An aluminum atom occupying a boron lattice site (Al$_{\mathrm{B}}$) in monoclinic hafnium ruthenium cobalt boride HfRuCo$_2$B (P2/m) (1 in 6) was studied in PBEsol+DMFT, where its largest lasting moment of a d shell in the paramagnet equals 0.333 μB and its largest instantaneous moment of a d shell equals 1.452 μB.